DFT results

HSE06 run on 2H-WSe2 finished: theoretical maximum gap around the Fermi energy = 1.414 eV, theoretical electronic gap between occupied and empty levels = 1.414 eV; vs experiment: band gap = 1.16 eV (single crystal, indirect, photocurrent spectroscopy)
PBE run on GaBi3O6 (R3, no. 146) finished: theoretical E_gap = 2.24 eV
PBEsol run on GeSi3C3Sn (P3m1, no. 156), aluminum substitutional on silicon (next to 3 C), 1 of 12 replaced (remark: doubtful) finished: DOS near EF (about ±0.4 eV) = 0.106 states/eV per atom
PBE+D3(BJ) run on MoW3S8 (Pmm2, no. 25), arsenic substitutional on sulfur (site 1 of 4), 1 of 16 replaced finished: energy of substitution = 2.11 eV